First-principles data

Crystal & Symmetry & System & Method & Remark & Result \\
\hline
gaseous Si(iBu)F3 & - & name: trifluoro(isobutyl)silane & binary-encounter-Bethe (BEB) theory on G0W0 levels//ωB97X-D3(BJ) & this method missed its lab check & total electron-impact ionization cross section at the peak 16.5 Å² \\
polar orthorhombic (Pca21) Hf0.5Zr0.5O2 & - & (011) film at -3% biaxial strain, one quasi-random Hf16Zr16O64 cell, uniform polarization reversal through the tetragonal structure & r2SCAN+rVV10 & this method missed its lab check; real films switch at far lower fields & Ec,int from the path's maximum slope, forward direction 12.5 MV/cm; ideal coercive field from the steepest point of the switching energy profile, backward 13.8 MV/cm \\
α-Al₂O₃ & R3̄c & C_Al-La_Al complex, C1-symmetric defect with net charge -2 & r²SCAN & - & mean C–O distance (defect C to 2 O neighbours) 1.429 angstrom; total spin moment m_spin 1 Bohr magnetons \\
an As vacancy near the interface of pseudomorphic In0.5Ga0.5P on GaAs(001) & - & 7.7 Å into the GaAs from interface 1, at a site bonded to 4 Ga, Fermi level at the VBM of GaAs, against grey As & HSE06 & one site in one model; the defect moves or rebonds away from this site; not converged with the cell's size; not checked against measurements & ΔHf (q = -2) 5.56 eV; ΔHf (q = -3) 6.28 eV \\
monoclinic GaAl₇N₈ & Cm & Br_N, ordered alloy, Wyckoff 4b, NN: 3 Al + 1 Ga, d_avg = 1.90 Å & r2SCAN with HSE06 band edges & such peaks were too low in GaN & vertical emission energy for radiative hole capture by the +1 state 2.98 eV \\
IrAl3 & P63/mmc & Na3As-type structure, in tension along [0001], other stresses relaxed & PBEsol & not checked against measurements & engineering strain at the peak of the tensile stress–strain curve 15 % \\
cubic GaN & F4̄3m & under uniaxial tension along [100], all other stress components relaxed & r²SCAN & - & Ga-N bond length (most elongated bond of this type) under a tensile strain of 0% 1.950 angstrom; Ga-N bond length (most elongated bond of this type) under a tensile strain of 1% 1.953 angstrom; Ga-N bond length (most elongated bond of this type) under a tensile strain of 2.5% 1.956 angstrom; Ga-N bond length (most elongated bond of this type) under a tensile strain of 5% 1.963 angstrom; Ga-N bond length (most elongated bond of this type) under a tensile strain of 7.5% 1.971 angstrom; Ga-N bond length (most elongated bond of this type) under a tensile strain of 10% 1.981 angstrom \\
GaAs & - & Irᵢ, charge +2, spin 1/2, about Cs symmetry, nucleus: Ir with 4 As at 2.42 to 2.46 Å and 1 Ga at 2.43 Å, part of the defect and with the most spin & HSE06 & transition-metal guests' couplings missed their lab check; much of the isotropic part may be the PAW potential's error; the PAW potential made test molecules' isotropic parts too large; the orbital term is left out, and may be large; the isotropic part lacks core polarization; in a test radical the isotropic part was over 25% off the all-electron value & smallest-magnitude principal value of the ¹⁹³Ir hyperfine tensor 2.91 MHz; principal value of A(¹⁹³Ir) of intermediate magnitude -44.6 MHz; largest-magnitude principal value of the ¹⁹³Ir hyperfine tensor -60.4 MHz \\